First-principles data

transition-state theory on r2SCAN+rVV10 run on non-crystalline La2Si2O7, reaction Si-O + HF → Si-F + H-O of one molecule with one Si-O bond, at one 1.66 Å bond picked as typical, with the attacked Si bonded to 4 O, and the leaving O to 2 Si at an angle of 118° to the bond (remark: not checked against measurements; a learned potential made the glass; other bonds change too; the search is unsure in glasses with a metal; the highest of 2 saddles; includes the molecule's move from another atom, where it may react more easily; rough, as the saddle's unstable mode wasn't resolved; the attacked bond doesn't fully break; no tunnelling or back reaction) finished: decadic logarithm of the rate coefficient in s⁻¹ for a molecule in the site neighbouring the bond at 400 °C = 8.7, decadic logarithm of the rate coefficient in s⁻¹ for a molecule in the site neighbouring the bond at 900 °C = 10.5
r2SCAN+rVV10 + harmonic transition-state theory on rescaled rev-vdW-DF2 geometries and vibrations run on hydrogen outdiffusion at the molybdenum (100) surface, 1.3 H atoms/nm², from its most stable site 2.15 to 4.3 Å deep to that up to 2.15 Å deep, no tunneling (remark: the same calculation in rev-vdW-DF2 missed its lab check) finished: log₁₀ k (T = 200 °C, k in s⁻¹) = 9.2, log₁₀ k (T = 300 °C, k in s⁻¹) = 9.9, log₁₀ k (T = 400 °C, k in s⁻¹) = 10.4
transition-state theory on r2SCAN+rVV10 run on amorphous ZrO2, reaction Zr-O + H2S → Zr-SH + H-O of one molecule with one Zr-O bond, at one 2.18 Å bond picked as typical, with the attacked Zr bonded to 7 O, and the leaving O to 3 Zr at angles of 102° and 103° to the bond (remark: not checked against measurements; a learned potential made the glass; other bonds change too; the search is unsure in glasses with a metal; the attacked bond doesn't fully break; a higher saddle may lie on the way; no tunnelling or back reaction) finished: decadic logarithm of the rate coefficient in s⁻¹ for a molecule in the site neighbouring the bond at 400 °C = 9.6, base-10 logarithm of the per-bond reaction rate in s⁻¹ under equilibrium with the gas phase (p = 1 bar, T = 400 °C) = -26.8, decadic logarithm of the rate coefficient in s⁻¹ for a molecule in the site neighbouring the bond at 900 °C = 11.1, base-10 logarithm of the per-bond reaction rate in s⁻¹ under equilibrium with the gas phase (p = 1 bar, T = 900 °C) = -13.6
transition-state theory on r2SCAN+rVV10 run on non-crystalline Y2O3, reaction Y-O + NH3 → Y-NH2 + H-O of one molecule with one Y-O bond, at one 2.44 Å bond picked as typical, with the attacked Y bonded to 6 O, and the leaving O to 4 Y at angles of 100°, 106° and 142° to the bond (remark: not checked against measurements; a learned potential made the glass; other bonds change too; may be several orders of magnitude too high; the search is unsure in glasses with a metal; includes the molecule's move from another atom, where it may react more easily; the attacked bond doesn't fully break; no tunnelling or back reaction) finished: decadic logarithm of the rate coefficient in s⁻¹ for a molecule in the site neighbouring the bond at 25 °C = -10.6